Simulation summary

anatase TiO₂ co-doped with 1 Sc and 1 P on Ti sites per 16 formula units, stress-free P1 cell, most stable atomic arrangement found, axes from the ideal anatase lattice (a ≤ b), evaluated for a single domain at 0 K with strain clamped
functional: r2SCAN+rVV10 with PBEsol's Born charges and ε∞
remark: this method missed its lab check; the cell is polar, so this may be a frozen ferroelectric's response
effective dielectric constant along the b axis over a ±1 MV/cm field range: 61.7
polarization change ΔP along b under a field of 1 MV/cm applied in the stiffer sense: 5.31 μC/cm2
dielectric energy density at 1 MV/cm applied in the less easily polarised sense of the b axis: 2.50 J/cm³
induced polarization along b at 1 MV/cm for the field polarity with the larger response: 5.44 μC/cm2
stored energy density at 1 MV/cm along the b axis for the softer field polarity: 2.56 J/cm³

reaction TiCp2* → Ti(cyclo[CCHCHCHCH])(Cp)* + H* on Si/Ti-terminated Ti5Si3(0001)
functional: rev-vdW-DF2
remark: this method missed its lab check; the program warned about an electronic state
barrier height from the adsorbed reactant to the transition state: 0.76 eV

SiH₃N(CH₃)₂* → N(CH₃)₂* + SiH₃* on Cl-precovered, Si-terminated NiSi₂(111) (8.7 Cl/nm²), lateral cell area: 1.15 nm²
functional: RPBE//rev-vdW-DF2
remark: the surface itself rearranges; the reactant is unbound in this method, so this means little
barrier height from the adsorbed reactant to the transition state: 4.59 eV

α-cristobalite SiO2(101) with 4.9 single silanols per nm², reaction O-Sb(NMe2)2* + H2O + H2O → O-Sb(NMe2)(OH)* + HNMe2 + H2O (co-reactant's ligand exchange; following O-H* + Sb(NMe2)3 → O-Sb(NMe2)2* + HNMe2; the grafted Sb is bonded to one O of the surface), 1.63 nm² cell
functional: r2SCAN+rVV10
qB(reacting Sb, TS): 1.80 e
qB(reacting N, TS): -1.20 e